DFT results

Formula  Case  Functional  Remark  Result
Mo(NtBu)2(NMe2)2 adsorbed on amorphous SiO2 with 4.1 Si-CH3 per nm²  coverage 0.34 per nm², intact  r²SCAN+rVV10  one small patch, and a learned potential made the glass  substrate deformation energy E_def,sub 0.02 eV; adsorbate deformation energy 0.03 eV; E_int between the deformed adsorbate and surface -0.89 eV; nonlocal dispersion component of E_ads -0.64 eV
amorphous Al2O3 with 7.2 OH per nm²  reaction O-H* + MoCl5 → O-MoCl4* + HCl at a full inhibitor layer of acetylacetone (enol) (bound by Hacac + OH* → C5H7O2* + H2O; 3.6 per nm²), less one molecule per cell,, 1.11 nm² cell, gas at 10 Pa  transition-state theory on rev-vdW-DF2//r²SCAN+rVV10  not checked against measurements; a product has no bond to the surface, and might desorb; a surface atom is drawn up, over an unknown barrier; from a constrained structure, not a true saddle; one patch of a glass that a learned potential made; the slab has a lower form; the top may be a constrained point on the way into the layer; with estimated vibrations  log10 of the net rate per site in s⁻¹ at 250 °C, ignoring competing reactions -2.1; log10 of the net rate per site in s⁻¹ at 400 °C, ignoring competing reactions -2.2; log10 of the net rate per site in s⁻¹ at 550 °C, ignoring competing reactions -2.2
Si0.5Ge0.5(100)-(2×1), with one H on each dimer atom  surface Ge atom (bonded to 3 Ge, and to Ru of the adsorbate; 1.2 Å below the adsorbate-free surface's top heavy atom) beside reacted RuO4 (split into O3Ru (on Ge and Si) and O (on Si)), coverage 0.82 per nm²  HSE06 ΔSCF on r²SCAN+rVV10 geometries  its lab check passed, but had no case like this; one random arrangement of the alloy; a 3p hole stands in for the 3d one; other products may be lower  Ge 3d5/2 BE (vs. E_vac of the adsorbate-free surface, one-point calibration to experiment) 34.11 eV; binding energy offset of the germanium 3d5/2 photoemission peak from the substrate's own peak 0.42 eV
P21/c-phase Hf₀.₅Zr₀.₅O₂ doped with yttrium (6.25% of cations), with oxygen vacancies on 1.56% of oxygen sites for charge compensation and on another 1.56% without compensation  stress-free, one quasi-random Hf15Zr15Y2O62 cell  HSE06 hybrid DFT  not checked against measurements; only r2SCAN+rVV10 found the lowest electronic state  smallest pseudocubic lattice constant 5.161 angstrom; bpc (apc ≤ bpc ≤ cpc) 5.197 angstrom; length of the longest pseudocubic cell edge 5.325 angstrom
cleavage of the Si–Br bond in the SiH(SiH₃)₂–Br cluster model of halogen-etched silicon by OH⁻ in aqueous solution  3 further explicit waters, etchant at 1 mol/L, direct path with no adduct  PBE0-D3(BJ)/SMD//B3LYP-D4  this method missed its lab check  G(reactant complex) − G(separated reactants) at 25 °C 30.8 kJ mol⁻¹; ΔGPC relative to isolated reactants (T = 25 °C) -86.9 kJ mol⁻¹
GeCl₄ + CH₃OH → GeCl₃OCH₃ + HCl (gas-phase protonolysis)  -  PBE0-D3(BJ)//ωB97X-D3(BJ)  the same calculation in ωB97M-V missed its lab check on activation energies  enthalpy of activation at 298 K (singlet pathway, from separated reactants) 62.7 kJ mol⁻¹
clean (001) surface of monoclinic HfO₂  ordered monolayer of the amine C10H6F17N (R-NH2 → RNH2*, R = 1H,1H,2H,2H-perfluorodecyl), 1.9 molecules per nm², 1 per cell  BEEF-vdW on rev-vdW-DF2 geometries  this kind of calculation missed its lab check; such changes were mostly too negative  work function shift ΔΦ on coating (vacuum-level step, excluding band bending) -0.63 eV
gas-phase dissociative ionization e⁻ + MoCl4(NEt2) → MoCl3(NEt2) + Cl⁺ + 2 e⁻  -  r²SCAN-D4//ωB97X-D3(BJ)  not checked against measurements  thermodynamic threshold (T = 0 K) 15.60 eV
aluminium arsenide  tin at the arsenic position (Sn(As)), charge -1  r2SCAN meta-GGA  -  distance between Sn and its 4 nearest Al neighbours 2.55 angstrom; Sn–Al stretching force constant for the 4 nearest Al neighbors 7.4 eV/Å²
the gas-phase dissociative electron attachment e⁻ + SnCl2(OMe) → SnCl2⁻ + OCH3  -  r²SCAN-D4//ωB97X-D3(BJ)  not checked against measurements  thermodynamic threshold (T = 0 K) -0.33 eV
the gas-phase ligand exchange ScBr3 + BH3 → ScHBr2 + BH2Br  -  ωB97X-D3(BJ)  -  Sc–Br bond distance (reacting bond, first reactant) 2.41 angstrom; Mayer bond order of the first reactant's reacting scandium–bromine bond 1.12; Hirshfeld stockholder charge of the first reactant's scandium atom 0.59 e; length of the reacting B–H bond in the second reactant 1.20 angstrom; B-H Mayer BO (reacting bond, reactant 2) 0.98; charge on the boron centre in the second reactant by Hirshfeld partitioning 0.18 e
reaction chd* → cyclo[CH2CHCHCHCHCH]* + H* on Si-terminated Mo3Si(110)  chd: 1,3-cyclohexadiene  RPBE//rev-vdW-DF2  -  activation energy from the adsorbed reactant 0.89 eV; apparent activation energy relative to the gas-phase reactant 0.79 eV